First-principles data

Task: estimate the r2SCAN meta-GGA result for Hf₀.₅Zr₀.₅O₂ in the antipolar Pbca structure, dual-substituted on the cation sublattice with 6.25% Zn and 6.25% W (σ = 0, single SQS configuration, Hf₁₄Zr₁₄Zn₂W₂O₆₄) (remark: not checked against measurements).
Answer: energy relative to the polar Pca21 phase -4.2 meV per formula unit